DFT results

compound & theory & remark & fraction of the nitride etch rate due to the additive & log10 of the nitride etching rate in nm min⁻¹ & log10 of the nitride selectivity \\
\hline
HF with trifluoroacetic acid, 260 °C, 3000 Pa & B3LYP-D3(BJ) saddle energies with OrbMol vibrations in Eyring rates & the pressure is the additive's, beside 1,000 Pa of HF & 0.89 & -1.85 & 3.63 \\